| formula | space group | case | functional | remark | result |
|---|---|---|---|---|---|
| Ba4Ca3Mg | #123 | - | r2SCAN meta-GGA | doubtful: it relaxed to a cell whose proportions differ from the given one's by over 8% | density of electronic states g(E) within roughly 0.4 eV on either side of the Fermi level 1.337 states/eV per atom |
| molybdenum trioxide-II | - | Ge at the Mo position (GeMo), 1 in 8 | r2SCAN meta-GGA | - | net magnetic moment of the simulation cell (spin only) 2 μB; highest spin magnetic moment among all atomic sites 1.126 μB |